PBEsol on r2SCAN+rVV10 geometries run on orthorhombic (Pca2_1) Hf₀.₅Zr₀.₅O₂(111) ferroelectric capacitor with Ru(0001) electrodes at zero bias, 6 cation planes thick, ordered alloy, hcp Ru strained to fit the film, abrupt single-domain model, polarization counted from cubic fluorite, polarized from bottom to top, with one added H atom just above cation plane 4 from the bottom (by its place in the cubic fluorite), one per 45 Å², neutral cell (remark: not checked against measurements) finished: formation energy of the added H (relative to H2 at 0 K, uncorrected) = 0.57 eV